| Compound | System | Functional | Remark | Hirshfeld moment of Li [μB] | Net spin moment [μB] |
|---|---|---|---|---|---|
| lone Li atom on a substrate-free pristine 1H-MoSe2 single layer | where it lands | r²SCAN+rVV10 | the spin state depends on the k-mesh | 0.00 | 1 |